near-interface V_O–H defect in the m-HfO2(001)/a-SiO2 stack, within monoclinic HfO2, 0.8 Å away from interface no. 2 / HISS (remark: one site in one model; a metastable level in HSE06; the passivant doesn't stay bonded at the defect; includes a wider rearrangement of the stack; the same calculation in HSE06 missed its lab check) / CTL (+2/+1) relative to the m-HfO2 VBM 2.77 eV